| Formula | Space group | Functional | Mass density [g/cm³] | Average nearest-neighbor distance ⟨dNN⟩ [Å] | Unit-cell parameter a [Å] | Average distance from the Pd site to its 8 nearest neighbors [Å] |
|---|---|---|---|---|---|---|
| CoPd | Pm-3m, no. 221 | DFT-PBEsol | 10.62 | 2.561 | 2.957 | 2.561 |